Calculations on Fe3GaN in Pm-3m with r2SCAN yield a Poisson's ratio (Voigt–Reuss–Hill average) of 0.264, a longitudinal sound speed in the polycrystalline material of 7.635 km/s, a transverse acoustic velocity vT in polycrystalline form of 4.326 km/s and a Debye temperature (elastic) of 662.8 K.
Calculations on Cs2RbIrCl6 in Fm-3m with PBEsol yield a Poisson's ratio (Voigt–Reuss–Hill average) of 0.332.
With vdW-DF3-opt2, we obtain for V3Zn in Pm-3n a Poisson's ratio (Voigt–Reuss–Hill average) of 0.398, a longitudinal sound speed in the polycrystalline material of 5.763 km/s, a transverse acoustic velocity vT in polycrystalline form of 2.376 km/s and a Debye temperature (elastic) of 339.3 K.
Calculations on MgHfF6 in Fm-3m, no. 225 with PBEsol yield a Poisson's ratio (Voigt–Reuss–Hill average) of 0.291, a longitudinal sound speed in the polycrystalline material of 5.571 km/s, a transverse acoustic velocity vT in polycrystalline form of 3.025 km/s and a Debye temperature (elastic) of 400.8 K.
With PBEsol, we obtain for PdNiSi2 in Cm a Poisson's ratio (Voigt–Reuss–Hill average) of 0.396, a longitudinal sound speed in the polycrystalline material of 5.452 km/s, a transverse acoustic velocity vT in polycrystalline form of 2.260 km/s and a Debye temperature (elastic) of 325.6 K.
With r2SCAN, we obtain for CaBaTi2O6 in Amm2, no. 38 (remark: doubtful: two programs disagree under PBEsol) a Poisson's ratio (Voigt–Reuss–Hill average) of 0.254 and a longitudinal sound speed in the polycrystalline material of 6.006 km/s.
With r2SCAN, we obtain for Zr4N in Pm-3m, no. 221 a Poisson's ratio (Voigt–Reuss–Hill average) of 0.274, a longitudinal sound speed in the polycrystalline material of 5.950 km/s, a transverse acoustic velocity vT in polycrystalline form of 3.320 km/s and a Debye temperature (elastic) of 412.4 K.
With PBEsol, we obtain for CaPdAu4 in F-43m, no. 216 a Poisson's ratio (Voigt–Reuss–Hill average) of 0.348, a longitudinal sound speed in the polycrystalline material of 3.664 km/s, a transverse acoustic velocity vT in polycrystalline form of 1.770 km/s and a Debye temperature (elastic) of 222.8 K.
With PBEsol, we obtain for TiCuZnGa in Pmmm, no. 47 a Poisson's ratio (Voigt–Reuss–Hill average) of 0.302, a longitudinal sound speed in the polycrystalline material of 5.315 km/s, a transverse acoustic velocity vT in polycrystalline form of 2.831 km/s and a Debye temperature (elastic) of 391.6 K.
Calculations on Y3AlO in Pm-3m, no. 221 with HSE06 yield a Poisson's ratio (Voigt–Reuss–Hill average) of 0.248, a longitudinal sound speed in the polycrystalline material of 5.698 km/s, a transverse acoustic velocity vT in polycrystalline form of 3.297 km/s and a Debye temperature (elastic) of 395.4 K.
Calculations on MgTiIrAl in F-43m with r2SCAN yield a Poisson's ratio (Voigt–Reuss–Hill average) of 0.286, a longitudinal sound speed in the polycrystalline material of 5.780 km/s, a transverse acoustic velocity vT in polycrystalline form of 3.163 km/s and a Debye temperature (elastic) of 425.8 K.
With LDA+U, we obtain for BaSrZnTeO6 in F-43m, no. 216 a Poisson's ratio (Voigt–Reuss–Hill average) of 0.281, a longitudinal sound speed in the polycrystalline material of 6.080 km/s, a transverse acoustic velocity vT in polycrystalline form of 3.358 km/s and a Debye temperature (elastic) of 479.4 K.